Calculated properties

We ran r2SCAN ΔSCF on r2SCAN+rVV10 geometries on a C atom (bonded to 3 H and C; C-C 1.48 Å) of intact adsorbed acetone on a-Al$_2$O$_3$ (7.2 OH/nm²) (θ = 0.90 nm⁻²) (remark: not checked against measurements; one small patch, and a learned potential made the glass; the surface is metastable, as it has a lower form) and found that its core-level C 1s binding-energy shift (relative to C bonded to 3 H and C in gaseous acetone) is -0.40 eV, its initial-state part of the C 1s shift (relative to C bonded to 3 H and C in gaseous acetone) is 0.58 eV and its final-state (screening) part of the C 1s shift (relative to C bonded to 3 H and C in gaseous acetone) is -0.98 eV.

We ran HSE06 ΔSCF on r2SCAN+rVV10 geometries on a C atom (in C8H24N4Ta; bonded to 3 H and N; one of 8 alike) of reacted Ta(NMe2)5 (split into C6H18N3Ta (on Si) and 2 × C2H6N (on Si)) on bare Si(100), with buckled dimers (p(2×2)) (coverage 0.85 per nm²) (remark: not checked against measurements; other products may be lower) and found that its core-level C 1s binding-energy shift (relative to C bonded to 3 H and N in gaseous Ta(NMe2)5) is 0.70 eV.

We ran HSE06 ΔSCF on r2SCAN+rVV10 geometries on a C atom (in C9H17N2Zr; bonded to H, 2 C and Zr; one of 5 alike) of the adsorbed product of the step O-H* + ZrCp(NMe2)3 → O-Zr(C5H5)(NMe2)2* + HNMe2 on (101) surface of α-cristobalite SiO$_2$ with a single-silanol density of 4.9 nm⁻² (θ = 0.61 nm⁻²) (remark: not checked against measurements; the product may have lower forms) and found that its core-level C 1s binding-energy shift (relative to C bonded to H, 2 C and Zr in gaseous ZrCp(NMe2)3) is 0.40 eV.

When a C atom (bonded to 3 H and Si; one of 2 alike) of intact adsorbed SiMe2(NMe2)2 on clean (110)-oriented NiAl surface (θ = 1.08 nm⁻²) is calculated with r2SCAN ΔSCF on r2SCAN+rVV10 geometries (remark: not checked against measurements; the hole is probably overscreened in this small cell), the vacuum-referenced C 1s binding-energy shift (work function of the adsorbate-free surface added) vs. gas-phase SiMe2(NMe2)2 (C bonded to 3 H and Si) is 0.24 eV and the final-state (screening) part of the C 1s shift (relative to C bonded to 3 H and Si in gaseous SiMe2(NMe2)2, after adding the adsorbate-free surface's work function) is -1.77 eV.

We ran r2SCAN ΔSCF on r2SCAN+rVV10 geometries on a C atom (in CH3; bonded to 3 H, and to 3 Mo of the surface) of the adsorbed product of the step SiMe3* → SiMe2* + Me* (earlier: SiMe3(NMe2) dissociates at its bond to NMe2) on bare Mo(110) (coverage 0.89 per nm²) (remark: not checked against measurements; the product may have lower forms) and found that its C 1s core-electron binding energy shift (ΔCEBE) from C with 3 H and one Si as bonded neighbours in an isolated DMATMS molecule, adsorbate-free work function added is -0.79 eV, its initial-state contribution to ΔE$_B$(C 1s), referred to the vacuum level by adding the adsorbate-free slab's work function, relative to the C site with one Si and 3 H neighbors in (CH3)3SiN(CH3)2(g) is 2.41 eV and its final-state contribution to the C 1s core-level shift relative to C bonded to 3 H and Si in gas-phase SiMe3(NMe2) (work function of the adsorbate-free surface added) is -3.20 eV.

When a C atom (bonded to 3 H and C; 5.5 Å above the adsorbate-free surface's top heavy atom; one of 3 alike) of intact adsorbed Si(OEt)4 on Ru(0001), with a quarter layer of O in hcp hollows (2×2) (coverage 0.99 per nm²) is calculated with PBEsol ΔSCF on r2SCAN+rVV10 geometries (remark: not checked against measurements; the hole is probably overscreened in this small cell; a charge-transfer final state, so the main line may lie higher), the core-level C 1s binding-energy shift (relative to C bonded to 3 H and C in gaseous Si(OEt)4, after adding the adsorbate-free surface's work function) is 1.09 eV.

When a native C interstitial in cubic diamond (carbon) (charge -2, atom: C with 3 C at 1.33 to 1.40 Å, bonded to the defect's own C) is calculated with PBEsol ΔSCF on r2SCAN geometries (remark: such values missed their lab check), the C 1s XPS chemical shift relative to the defect-free host is -6.75 eV.

We ran RPBE ΔSCF on r2SCAN+rVV10 geometries on a C atom (in C8H10O2Ru; bonded to 3 C and Ru; one of 2 alike) of the adsorbed product of the step Ru(dmbd)(CO)3 → Ru(dmbd)(CO)2* + CO* (dmbd = 2,3-dimethylbutadiene) on clean Rh(111) (θ = 1.01 nm⁻²) (remark: not checked against measurements; the product may have lower forms; a charge-transfer final state, so the main line may lie higher) and found that its core-level C 1s binding-energy shift (relative to C bonded to 3 C and Ru in gaseous Ru(dmbd)(CO)3, after adding the adsorbate-free surface's work function) is -1.49 eV.

We ran PBEsol ΔSCF on r2SCAN+rVV10 geometries on a C atom (in C5H7O2; bonded to 3 H and C; one of 2 alike) of reacted acetylacetone (enol) (split into C5H7O2 (on Hf) and H (on O)) on hydroxylated monoclinic HfO2(001), with 7.6 bridging OH per nm² (coverage 0.95 per nm²) (remark: not checked against measurements; other products may be lower) and found that its C 1s chemical shift ΔE$_b$ against C with 3 H and one C as neighbours (the heavy one at 1.50 Å) in acetylacetone vapour is -1.06 eV.

We ran HSE06 ΔSCF on r2SCAN+rVV10 geometries on a C atom (in CF; bonded to F, and to N and Al of the surface) of reacted CF2 (split into CF (on Al and N) and F (on Al)) on clean (10$\bar{1}$0)-oriented AlN surface (θ = 1.08 nm⁻²) (remark: not checked against measurements; other products may be lower; less sure, as electrons probably drifted into a level that the hole pulls down) and found that its C 1s chemical shift referenced to the carbon atom bonded to 2 F in the free CF$_2$ molecule is -6.38 eV.

We ran PBEsol ΔSCF on r2SCAN+rVV10 geometries on a C atom (bonded to O and 2 C) of intact adsorbed acetone on Ir(111)-(2×2) with 0.25 ML of O in fcc sites (θ = 0.98 nm⁻²) (remark: not checked against measurements) and found that its core-level C 1s binding-energy shift (relative to C bonded to O and 2 C in gaseous acetone, after adding the adsorbate-free surface's work function) is -1.96 eV.

We ran r2SCAN ΔSCF on the P-C pair (P$_\text{Si}$–C$_\text{Si}$) in beta-silicon nitride (charge -1, atom: C with 3 N at 1.51 to 1.53 Å and 1 Si at 1.95 Å, part of the defect) (remark: such values missed their lab check) and found that its C 1s binding energy minus that of carbon substituting for silicon in charge state 0 is -4.10 eV, its initial-state contribution to the C 1s core-level shift relative to substitutional C on the Si site in charge state 0 is -4.09 eV and its final-state relaxation contribution to the C 1s BE shift (reference: C on the Si sublattice at charge 0) is -0.01 eV.

When a C atom (bonded to 3 H and C; one of 2 alike) of intact adsorbed AlMe2(OiPr) on adsorbate-free CoSi$_2$(111) cut to expose an intact Si-Co-Si sandwich layer (θ = 0.91 nm⁻²) is calculated with PBEsol ΔSCF on r2SCAN+rVV10 geometries (remark: not checked against measurements; at best metastable, as a reacted form is lower), the core-level C 1s binding-energy shift (relative to C bonded to 3 H and C in gaseous AlMe2(OiPr), after adding the adsorbate-free surface's work function) is -0.46 eV.

When a C atom (in C2H5; bonded to 2 H and C, and to Si of the surface) of reacted AlEt3 (split into C4H10Al (on Ni) and C2H5 (on Si)) on clean NiSi(010) surface (indexed in Pnma with b as the shortest axis) (θ = 0.89 nm⁻²) is calculated with r2SCAN ΔSCF on r2SCAN+rVV10 geometries (remark: not checked against measurements; the thin slab distorts; the surface is metastable, as it has a lower form; other products may be lower), the core-level C 1s binding-energy shift (relative to C bonded to 2 H, C and Al in gaseous AlEt3, after adding the adsorbate-free surface's work function) is -0.83 eV, the initial-state part of the C 1s shift (relative to C bonded to 2 H, C and Al in gaseous AlEt3, after adding the adsorbate-free surface's work function) is 1.49 eV and the final-state (screening) part of the C 1s shift (relative to C bonded to 2 H, C and Al in gaseous AlEt3, after adding the adsorbate-free surface's work function) is -2.32 eV.

We ran PBEsol ΔSCF on r2SCAN+rVV10 geometries on a C atom (bonded to H and 2 C, and to 2 W of the surface; one of 2 alike) of intact adsorbed thiophene on clean W(110) (θ = 0.88 nm⁻²) (remark: not checked against measurements; at best metastable, as a reacted form is lower) and found that its core-level C 1s binding-energy shift (relative to C bonded to H and 2 C in gaseous thiophene, after adding the adsorbate-free surface's work function) is -1.09 eV.

We ran HSE06 ΔSCF on r2SCAN geometries on Cl on C's site next to a vacancy of Si in 4H-SiC (space group P63mc) (4H polytype, charge -1, on the Si site with 4 C at 1.88 to 1.89 Å and the C site with 4 Si at 1.88 to 1.90 Å, atom: C with 3 Si at 1.78 to 1.79 Å, 2.1 Å from the defect) (remark: such values missed their lab check) and found that its C 1s core-level shift relative to the same site in the perfect crystal is -2.31 eV and its C 1s XPS chemical shift vs. the mean of all carbon sites in the defect-free crystal is -2.34 eV.